Task: estimate the HISS result for a (001)-oriented surface of orthorhombic IrRu in Pmma, No. 51 (14.1 Å thick film) (remark: doubtful: it includes the strain energy of another functional's geometry).
Answer: surface energy 3.2 J m⁻²

Task: estimate the DFT-LDA result for a neutral vacant S site (site 3 of 5) in monoclinic ordered SnPtS$_{3.5}$Te$_{0.5}$ in Cm, No. 8 (periodic cell with 24 atoms).
Answer: calculated occupied-unoccupied gap 0.023 eV

Experiment gives MgTiO3 (R-3) a band gap of 3.7 eV (geikielite).
Q: What does r²SCAN+D3(BJ) give for geikielite (MgTiO3) in R-3?
A: The calculated largest energy gap near the Fermi level is 4.062 eV and the calculated occupied-unoccupied gap is 4.062 eV.

Task: estimate the r2SCAN meta-GGA result for a substitutional As impurity at the Mo site (site 1 of 2) in trigonal MoN (molybdenum mononitride) in P31c, No. 159 (1 of 24 replaced).
Answer: cell length a 5.743 Å, c lattice constant 5.672 Å, mean dopant-site bond length (CN = 6) 2.252 Å and volume change per atom 0.860 %

Task: estimate the MEAM (force field) result for the (100) surface of NiCu5 in C2/m (7.5 Å film).
Answer: surface energy 1.4 J m⁻²

Q: What does r2SCAN meta-GGA give for orthorhombic NiRuMoW in Pmm2, No. 25?
A: The cell length a is 2.749 Å, the cell parameter along the b axis is 4.320 Å and the c lattice constant is 4.677 Å.

Q: What does GGA-PBEsol give for a (110)-oriented surface of cubic SnAgPd$_{2}$ in Fm$\bar{3}$m, No. 225 (4.5 Å thick film)?
A: The WF is 4.6 eV.

Task: estimate the r²SCAN+D3(BJ) result for a neutral vacant Sn site (site 5 of 5) in monoclinic ordered Sn$_{0.3125}$Ge$_{0.5625}$Si$_{0.125}$ in Cm, No. 8 (periodic cell with 48 atoms).
Answer: density of electronic states g(E) within roughly 0.4 eV on either side of the Fermi level 0.162 states/eV per atom

Q: What does GGA-PBEsol give for a (101)-oriented film of PtSi (platinum monosilicide) (roughly 8 Å in thickness, outermost Pt sites occupied by Pd)?
A: The ⟨d$_{NN}$⟩ is 2.371 Å, the thickness between the outermost atoms is 7.220 Å and the distance from a substituent to the closest unsubstituted atom of the slab is 2.340 Å.

Task: estimate the r2SCAN meta-GGA result for a neutral Ru-on-Ta antisite defect in cubic GaRuMnTa in F$\bar{4}$3m, No. 216 (pure-element reservoirs, 32-atom supercell) (remark: doubtful).
Answer: formation energy 0.6 eV

Task: estimate the GGA-PBEsol result for hexagonal NiRu$_{3}$ in P$\bar{6}$m2, No. 187.
Answer: bulk modulus 307 GPa

Q: What does r²SCAN+D3(BJ) give for a neutral S vacancy (site 2 of 5) in TiSn3S5Se3 in P1 (24-atom cell)?
A: The density of electronic states g(E) within roughly 0.4 eV on either side of the Fermi level is 0.133 states/eV per atom.

Q: What does GGA-PBEsol give for orthorhombic GaInSrS$_{4}$ in I222, No. 23?
A: The mean atomic volume is 24 A^3/atom.

Q: What does r2SCAN meta-GGA give for a substitutional Cd impurity at the Sn site in chalcopyrite zinc tin antimonide (1 of 8 replaced)?
A: The substitution energy is 0.6 eV.

Q: What does r²SCAN+D3(BJ) give for monoclinic Sn$_{2}$KSe$_{4}$ in Cm, No. 8 (remark: doubtful: it includes the strain energy of another functional's geometry)?
A: The formation energy per atom is -0.7 eV atom⁻¹.

Q: What does HSE06 hybrid DFT give for As substituting for Ge (9-fold site) in Y5Ge3 in Fmmm (1 in 12)?
A: The density of electronic states g(E) within roughly 0.4 eV on either side of the Fermi level is 0.729 states/eV per atom.